Computed values

At the r2SCAN level, Rh₅Ti (space group Cmmm) (+1% uniaxial strain along [001]) shows an average volume per atom of 13.9 Å³ per atom.